First-principles data

## ordered In0.25Ga0.75N (P-4m2)
PET-OMat-S+D3(BJ) (machine-learned potential) results
bulk modulus: 160 GPa